Calculated properties

the cadmium mercury zinc sulfide Cd₂HgZn₃S₆ in P3m1 was studied in r²SCAN, where its hole effective mass m_h* harmonically averaged over directions equals 0.485 mₑ.